Simulation summary

With r²SCAN, we obtain for ScHfOs$_2$Ir$_6$ (Amm2, no. 38) a bulk modulus of 289 GPa.

Calculations on CsAgHgSe$_2$ (Cmme, no. 67) with r²SCAN+rVV10 yield a bulk modulus of 29 GPa.

Calculations on Tm$_3$Co$_4$Ni$_3$B$_2$ (C2/m, no. 12) with PBE yield a bulk modulus of 153 GPa.

With PBE, we obtain for ScNiB$_4$ (Cmmm, no. 65) a bulk modulus of 212 GPa.